## Ge(100)-2×1 saturated with one OH and one H per dimer (OH groups aligned on one side of the row), band of the Hf-N stretch of N bonded to two C and Hf (mixed with the skeletal bend at CH2 bonded to C and N; the 3rd highest in wavenumber of 3 such; one mode per cell) at the reacting site after the step O-H* + Hf(NEtMe)4 → O-Hf(NEtMe)3* + HNEtMe, A_cell = 1.3 nm²
rev-vdW-DF2 results
remark: the product may have lower forms
mean length of the stretching bonds: 2.095 Å

## reaction Ru(dmbd)(CO)3* → Ru(CO)3* + dmbd* on Ru/Si-terminated CsCl-type RuSi(110), dmbd: 2,3-dimethylbutadiene
harmonic transition-state theory on optB88-vdW//rev-vdW-DF2 results
remark: the same calculation in rev-vdW-DF2 missed its lab check on barriers; the path may rise further; only an estimate, as no saddle converged
log10 of the forward rate constant in s⁻¹ (200 °C): 5.6
log10 of the forward rate constant in s⁻¹ (300 °C): 6.7
log10 of the forward rate constant in s⁻¹ (400 °C): 7.5
log10 of the backward rate constant in s⁻¹ (300 °C, per site at unit coverages): -5.7
log10 of the reaction probability per collision from the gas (300 °C): -3.3

## an interstitial O2 molecule in amorphous In-Ga-Zn oxide (In:Ga:Zn = 1:4:1), at a site beside a void where it rests at charge 0 as a triplet O2 molecule, with O bonded to no metal, and O bonded to no metal, Fermi level at the conduction band minimum, against O2 gas
HSE06 (relaxed in HSE06) results
remark: a learned potential made the glass; not checked against measurements, and a related check on crystals missed; without dispersion; one site in one model
formation energy (charge 0): 0.56 eV
formation energy (charge -1): 0.42 eV
formation energy (charge -2): -0.22 eV

## C5H8NO4⁻ = C5H7NO4²⁻ + H⁺ in water, ligand, in any protonation state: L-glutamate
ωB97M-V/SMD//B3LYP-D4 with 12 explicit outer waters plus a DLPNO-CCSD(T) correction found without them results
remark: the method's mean absolute error on like measurements is 1.0 log units
pKa at 25 °C: 10.3

## unsupported 6-cation-layer (001) slab cleaved from ferroelectric o-ZrO2 (Pca21), polar c axis, 1×2 supercell, 1 F⁻ adsorbed on the positive surface and as many O replaced by F on the negative surface per 53 Å² cell
PBEsol on r2SCAN+rVV10 geometries results
remark: not checked against measurements
energy of the crystal that it was cut from relative to the bulk monoclinic (P21/c) phase: 52.3 meV per cation
vacuum level at the polarization's positive face minus that at its negative face: 0.41 eV

## amorphous InGaZnO4 quenched at 270 K/ps, In atom (bonded to 5 O; 3.73 Å from the defect) at an O vacancy (charge +2; the missing O was bonded to 3 In and 1 Ga; nearest metals In at 2.2 Å, In at 2.3 Å, Ga at 2.3 Å, In at 2.7 Å and In at 3.4 Å)
r²SCAN results
remark: such values missed their lab check, which had only other elements; a learned potential made the glass; the structure isn't a minimum in HSE06
quadrupole coupling C_Q of ¹¹⁵In: -212 MHz
field-gradient asymmetry η: 0.75

## β-SiC, B_C center, 3C polytype, charge +1, spin 1, about C3v symmetry, nucleus: C with 4 Si at 1.88 to 1.90 Å, 3.09 Å from the atom with the most spin, mean of 6 alike
HSE06 results
remark: the ground state is unsure
isotropic ¹³C hyperfine coupling a: 6.08 MHz
axial ¹³C hyperfine coupling b (A∥ = a + 2b): 4.04 MHz
net spin on the atom (in its Voronoi cell): 0.081 electrons
net s spin on the atom (in its PAW sphere): 0.003 electrons
net p spin on the atom (in its PAW sphere): 0.049 electrons

## CHCHCH* on Ni(111)
r2SCAN+rVV10//rev-vdW-DF2 results
remark: the same calculation in rev-vdW-DF2 missed its lab check
formation energy (against CH4(g) and H2(g)): 3.31 eV

## bcc W(110) / MnP-type PtSi(010) junction, layers listed bottom to top, 14:3 commensurate supercell, up to 1.8% strain, close-packed directions misaligned by 6° between successive crystals
RPBE results
remark: the same calculation in r2SCAN missed its lab check; an idealized interface; a lower structure may exist
work of adhesion (between the lower W and the upper PtSi): 3.13 J/m²

## the gas-phase protolysis RhCp(CO)2 + HCOOH → Rh(HCOO)(CO)2 + CpH
transition-state theory with Eckart tunneling on PW6B95-D3(BJ)//ωB97X-D3(BJ) results
remark: the same calculation in ωB97M-V missed its lab check on rates; part of the path wasn't followed, so the barrier may be higher
log10 of the rate constant in cm³ molecule⁻¹ s⁻¹ (100 °C, high-pressure limit): -28.8
log10 of the rate constant in cm³ molecule⁻¹ s⁻¹ (200 °C, high-pressure limit): -26.0
log10 of the rate constant in cm³ molecule⁻¹ s⁻¹ (300 °C, high-pressure limit): -24.1
log10 of the rate constant in cm³ molecule⁻¹ s⁻¹ (400 °C, high-pressure limit): -22.7

## Mo-substitutional Co in freestanding ML 2H-MoSe2
HSE06 results
remark: such sites, shapes and spins missed their lab check
Bader charge of the Co atom (charge 0): 0.67 e
net spin moment (charge -1): 4 μB
distance from the Co atom to its nearest neighbour, Se (charge -1): 2.40 Å
Bader charge of the Co atom (charge -1): 0.69 e
net spin moment (charge -2): 5 μB
distance from the Co atom to its nearest neighbour, Se (charge -2): 2.53 Å

## Ge–Ge bond-breaking reaction of F⁻ with Ge(SiH3)2(OH)-GeH3, a cluster model for SiGe, in water, microsolvated by 3 additional H2O, c(etchant) = 1 mol/L, direct path without an adduct
ωB97M-V/SMD//B3LYP-D4 results
remark: this method missed its lab check
electronic energy of the reactant complex relative to the separated reactants: -43.8 kJ/mol
electronic energy of the intermediate relative to the separated reactants (with the bond broken and a new group on the center): 41.1 kJ/mol
electronic energy of the second transition state relative to the separated reactants (H transfer): 87.0 kJ/mol
electronic energy of the product complex relative to the separated reactants: -21.6 kJ/mol

## bare GaAs(110), surface Ga atom (bonded to 3 As, and to Cl of the adsorbate; 0.2 Å below the adsorbate-free surface's top heavy atom) beside reacted SiH2Cl2 (split into ClH2Si (on As) and Cl (on Ga)), coverage 0.74 per nm²
PBEsol ΔSCF on r2SCAN+rVV10 geometries results
remark: its lab check passed, but had no case like this; other products may be lower
core-level Ga 2p3/2 binding-energy shift (relative to the substrate's own line): 0.16 eV

## γ-TiAl(110) slab with one As-for-Al substitution 2.7 Å from its Al-terminated surface, (hkl) based on the 4-atom cell
BEEF-vdW on rescaled rev-vdW-DF2 geometries results
remark: the same calculation in rev-vdW-DF2 missed its lab check on pure metals
substitution energy (As taken from gaseous AsH3 minus 3/2 H2, Al returned to solid Al): -0.77 eV
segregation energy (from the like site 5.5 Å deep, negative if this site is favored): 0.07 eV

## amorphous Ga2O3, O atom (bonded to 3 Ga at 1.86 to 1.94 Å), pristine, quenched model 1
r²SCAN results
remark: such values missed their lab check; a learned potential made the glass
quadrupole coupling C_Q of ¹⁷O: 6.07 MHz
field-gradient asymmetry η: 0.33

## wurtzite GaN doped with 8.33% Sc on the cation sites, (0001) thin film under 0% biaxial strain, one quasirandom Ga44Sc4N48 supercell
LDA results
remark: the same calculation in r2SCAN+rVV10 missed its lab check
optical permittivity perpendicular to c: 5.79
optical permittivity along c: 5.97

## Al-terminated θ-CuAl2(110) / Si-terminated fluorite NiSi2(111) junction, layers listed bottom to top, 4:7 commensurate supercell, up to 2.5% strain, close-packed directions misaligned by 9° between successive crystals
RPBE results
remark: the same calculation in r2SCAN missed its lab check; an idealized interface; a lower structure may exist
work of adhesion (between the lower CuAl2 and the upper NiSi2): 1.22 J/m²

## gaseous [Cu(triaz)]2, triaz: 1,3-diisopropyltriazenido
PBE0-D3(BJ) results
dipole moment: 0.00 D
HOMO energy: -5.52 eV
computed HOMO-LUMO gap: 4.50 eV
zero-point energy: 1078.8 kJ/mol
standard entropy at 298 K: 705 J/(mol K)
harmonic wavenumber of the strongest infrared band: 1512 cm-1

## reaction Zr(Cp)* → Zr(cyclo[CCHCHCHCH])* + H* on Si-terminated ZrSi2(021) (axes c < a < b)
rev-vdW-DF2 results
remark: this method missed its lab check
activation barrier from the adsorbed reactant: 1.77 eV

## bare Ru(0001), reaction HfCp(NMe2)3 → Hf(C5H5)(NMe2)2* + NMe2* (HfCp(NMe2)3 = (cyclopentadienyl)tris(dimethylamido)hafnium) at a full inhibitor layer of ethanethiol (bound by EtSH → C2H5S* + ½ H2; 6.3 per nm²), less one molecule per cell,, 1.57 nm² cell, gas at 10 Pa
transition-state theory on rev-vdW-DF2//r2SCAN+rVV10 results
remark: not checked against measurements; from a constrained structure, not a true saddle; with estimated vibrations
log10 of the rate constant of the reaction from the adsorbed state in s⁻¹ (250 °C): -36.0

## cubic Al (Fm-3m), interstitial B paired with Ti substituting for Al, supercell of 108 sites, pair distance 3.18 Å, 3 shared host neighbours, B with 6 neighbouring Al
r²SCAN results
remark: not checked against measurements; the interaction reaches far, so further shells and periodic images may matter
binding energy (positive if they attract): -0.191 eV

## Si substituting for Co at the Σ9 (221)[1-10] symmetric tilt grain boundary in fluorite CoSi2, with 2.36 solute atoms per square nanometre
r2SCAN + Landauer transport results
remark: this method missed its lab check on pure metals' clean boundaries; may not be converged
specific resistance added to the clean boundary's: 0.31 fΩ m²
specific resistance: 2.29 fΩ m²
mean electron reflection probability: 65.0 %
Landauer conductance per area: 0.2839 ×10¹⁵ S/m²

## Σ49 (853)[-111] symmetric tilt grain boundary in bcc W
PBEsol+SOC + Landauer transport results
remark: the same calculation in r2SCAN missed its lab check
specific resistance: 1.36 fΩ m²
mean electron reflection probability: 51.5 %
Landauer conductance per area: 0.3779 ×10¹⁵ S/m²

## native oxide of molybdenum, modeled as amorphous MoO3 with 4.1 OH per nm², reaction HfCp2Me2 → HfC12H16* (in which its Hf-C bond parts; HfCp2Me2 = bis(cyclopentadienyl)dimethylhafnium), 10 Pa gas pressure, 1.46 nm² cell
transition-state theory on HSE06-D3(BJ)//r2SCAN+rVV10 results
remark: r2SCAN+rVV10 missed its lab check on sticking probabilities; a spin crossing wasn't calculated; an upper limit; no saddle was found; one patch of a glass that a learned potential made
log10 of the reaction probability per collision (250 °C): 0.0

## amorphous SiCN:H dielectric whose H atomic fraction is 39% (represented by Si36N22C28H54), reaction Si-CH3 + HCl → Si-Cl + CH4 of one molecule with one Si-CH3 bond, attack on Si (linked to 1 H, 3 C) with C leaving (linked to 3 H, 1 Si, at 105°/113°/114° to the breaking bond), for one representative linkage of 1.87 Å
r2SCAN on r2SCAN+rVV10 geometries results
remark: barely checked against measurements; the glass is a bond-switching model; probably about 0.2 eV too low, to judge by coupled cluster on molecules; the highest of 2 saddles; a higher saddle may lie on the way
transition-state energy (relative to the free gas and the empty glass): 1.25 eV
activation barrier (from the molecule's lowest state beside the bond): 1.59 eV

## an O vacancy near the interface of amorphous HfO2 on amorphous Al2O3, 1.7 Å into the amorphous HfO2 from interface 2, at a site bonded to 1 Al + 2 Hf
HSE06 results
remark: one site in one model; this method missed its lab check
isotropic Hf-177 hyperfine coupling of the atom with the most spin (charge state -1): 176.3 MHz

## borophosphosilicate glass with three B and two P to 14 Si (modelled as Si28B6P4O75), one NH3 molecule, at one cell's bottleneck, in a ring of 9 Si, 1 P and 10 O atoms, centred 2.12 Å from the nearest atom of the undisturbed glass, closest contact H to O 1.93 Å
transition-state theory on r2SCAN+rVV10 results
remark: not checked against measurements; the glass is a bond-switching model; a lower path may be missing; uncertain by an order of magnitude or more; a real film may be far more permeable
log10 of the permeability in mol/(m s Pa) (that cell's, dilute gas, 200 °C): -22.7
log10 of the permeability in mol/(m s Pa) (that cell's, dilute gas, 400 °C): -20.6
log10 of the permeability in mol/(m s Pa) (that cell's, dilute gas, 900 °C): -18.3

## P at the Σ11 (113)[1-10] symmetric tilt grain boundary in fcc Cu, substitutional (Cu replaced), solute loading 3.14 atoms per nm²
r2SCAN + Landauer transport results
remark: this method missed its lab check on pure metals' clean boundaries; may not be converged
specific resistance added to the clean boundary's: 0.274 fΩ m²
specific resistance: 0.339 fΩ m²
mean electron reflection probability: 27.7 %
Landauer conductance per area: 0.8182 ×10¹⁵ S/m²

## amorphous Al2O3 surface with an OH density of 7.2 nm⁻², reaction [C6H13S]* + MoO2Cl2 → Cl* + [C6H13S]MoO2Cl at a full inhibitor layer of hexanethiol (bound by HexSH + OH* → C6H13S* + H2O; 4.5 per nm²), less one molecule per cell,, 10 Pa gas pressure, 1.11 nm² cell
transition-state theory on rev-vdW-DF2//r2SCAN+rVV10 results
remark: not checked against measurements; from a constrained structure, not a true saddle; one patch of a glass that a learned potential made; the products lie above the transition state; the separated products may be too high; the slab has a lower form; the top may be a constrained point on the way into the layer; with estimated vibrations
log10 of the net rate per site in s⁻¹, ignoring competing reactions (250 °C): -3.6
log10 of the net rate per site in s⁻¹, ignoring competing reactions (400 °C): -2.9
log10 of the net rate per site in s⁻¹, ignoring competing reactions (550 °C): -2.4

## free-OH-terminated a-SiO2 with 0.7 HCl/nm² adsorbed (rearranged structure), A = 1.45 nm² per surface cell
r2SCAN+rVV10 results
remark: a rebuilt layer, which a real surface needn't reach; one patch of a glass that a learned potential made
mean Bader charge before the modification (surface O bonded to 1 H of the added atoms): -1.66 e
mean Bader charge after the modification (surface O bonded to 1 H of the added atoms): -1.45 e
mean length of the intact back bonds to Si before the modification (surface O bonded to 1 H of the added atoms): 1.668 Å
mean length of the intact back bonds to Si after the modification (surface O bonded to 1 H of the added atoms): 1.636 Å

## lone iridium adatom at an A step on Ir(111) whose edge has silicon in every second site
transition-state theory on r2SCAN+rVV10 results
remark: this method missed its lab check on barriers; the added element's arrangement is assumed; the prefactor is assumed, and may be tenfold off; only a scale, as the barrier is under 3 kT
rate per path of descending the step by exchange (25 °C): 3.6e+11 s⁻¹
rate per path of descending the step by exchange (100 °C): 5.6e+11 s⁻¹
rate per path of descending the step by exchange (250 °C): 9.1e+11 s⁻¹
rate per path of descending the step by exchange (400 °C): 1.2e+12 s⁻¹

## amorphous TiO2 surface with an OH density of 4.1 nm⁻², (1-ethyl-1,4-cyclohexadiene)(ethylbenzene)ruthenium adsorbed, slab cell with a surface area of 1.46 nm²
transition-state theory on r2SCAN+rVV10 results
remark: not checked against measurements; crowded by its periodic images; one patch of a glass that a learned potential made
Arrhenius activation energy of molecular desorption (250 °C): 1.29 eV
log10 of the prefactor of molecular desorption in s⁻¹ (250 °C): 18.3
log10 of the rate constant of molecular desorption in s⁻¹ (150 °C): 2.9
log10 of the rate constant of molecular desorption in s⁻¹ (250 °C): 5.9
log10 of the rate constant of molecular desorption in s⁻¹ (350 °C): 7.8
log10 of the rate constant of molecular desorption in s⁻¹ (450 °C): 9.2